Calculated properties

- alpha-Al2O3, complex formed by Hf on the Al site and Si on the Al site, charge +1, spin 1/2, about C3 symmetry, nucleus: Al with 6 O at 1.80 to 2.10 Å, 2.94 Å from the atom with the most spin, mean of 3 alike: r2SCAN on HSE06 geometries (remark: this charge is never the stable one) ²⁷Al quadrupolar coupling constant -5.00 MHz, site spin magnetisation (Voronoi-cell integration) 0.000 electrons
- w-AlN, Au on the Al site, charge +1, spin 3/2, about C3v symmetry, nucleus: Al with 4 N at 1.87 to 1.89 Å, 3.17 Å from the atom with the most spin, mean of 6 alike: r2SCAN on HSE06 geometries (remark: the sign means little, as η is near 1) ²⁷Al quadrupolar coupling constant -2.90 MHz